According to DFT-PBEsol, magnesium at the Σ13 (510) symmetric tilt boundary about the [001] axis in fcc copper (1.02 solutes per nm² of boundary) (remark: the same calculation in r2SCAN missed its lab check) has a most negative segregation energy among the sites, from the most stable site in bulk Cu (negative = attractive) of -1.07 eV.